Calculated properties

| crystal | system | functional | remark | result |
|---|---|---|---|---|
| inward hopping of O atoms at the stepped (211) facet of Rh | 9.9 at./nm² of adsorbed O (7 per simulation cell), surface-to-subsurface migration of the weakest-bound atom between its most stable sites, final depth up to 2.15 Å, others as surface spectators | r²SCAN+rVV10 on rescaled rev-vdW-DF2 geometries | not checked against measurements; the slab may have a lower magnetic state; the saddle leads to a state with another adatom moved | overall activation energy (no ZPE) 1.19 eV |
| amorphous HfO2 with 6.7 OH per nm² | reaction O-H* + Ta(NMe2)5 → O-Ta(NMe2)4* + HNMe2 (first ligand exchange), 1.19 nm² cell | rev-vdW-DF2//r²SCAN+rVV10 | r2SCAN+rVV10 missed its lab check on barriers; a barrierless path may exist; one patch of a glass that a learned potential made; the path ends above the lowest product, and the step's own rise may be far lower | overall energy barrier including desorption (largest rise from any state to a later one) 0.27 eV |
| α-cristobalite SiO2(101) at a single-silanol coverage of 4.9 groups/nm² | etch step (*NH)2(*O)SiF + HF(g) + NH3(g) → (*NH)2SiF2 + *OH + NH3(g) (HF breaking the Si-O back bond, with NH3 as the proton's relay; NH in place of two of the site's O neighbours), cell area 1.63 nm² | r²SCAN+rVV10 | this method missed its lab check on barriers; a better way to the gas may need less; a higher saddle may lie on the way; a proton is already shared or passed in the adsorbed state; the products lie above the transition state; the saddle covers only a later part of the step | overall energy barrier (largest increase from any state to a subsequent one, including desorption) 1.81 eV |
| oxygen ingress at the Si/Ti-terminated (210) face of TiSi | axes b < c < a, 1.0 O atoms/nm², from its most stable site on the surface to that up to 2.15 Å deep | BEEF-vdW on rescaled rev-vdW-DF2 geometries | not checked against measurements | overall activation energy (no ZPE) 2.10 eV |
| outward diffusion of N at the W(100) surface | 1.2 N atoms/nm², from its most stable site up to 2.15 Å deep to that on the surface | BEEF-vdW on rescaled rev-vdW-DF2 geometries | the same calculation in rev-vdW-DF2 missed its lab check | overall activation energy (no ZPE) 1.96 eV |
| RuAl(110) with 9.0 F per nm² on the terrace | etch step *RuF3 + *F → RuF4(g) (the Ru is an adatom, and takes F from the terrace), 1.00 nm² supercell | RPBE//r²SCAN+rVV10 | not checked against measurements; a structure isn't fully relaxed; includes a rearrangement of the surface; its electronic state is in doubt; other bonds change too; r2SCAN+rVV10's magnetism here may be an artefact; the open-shell product is less sure; the saddle may be that of another motion | overall barrier including desorption (largest rise from any state to a later one) 3.85 eV |
| fluorinated alpha-Al2O3(0001), 10.2 F/nm² | ligand transfer F* + Zn(C2H5)2 → C2H5* + ZnF(C2H5), which hands C2H5 to a top Al atom (originally bonded to 2 O and 2 F), 1.37 nm² supercell | ωB97M-V//r²SCAN+rVV10 | r2SCAN+rVV10 missed its lab check on barriers; a more strongly bound state lies off this path; the starting site has a lower form | overall barrier including desorption (largest rise from any state to a later one) 1.16 eV |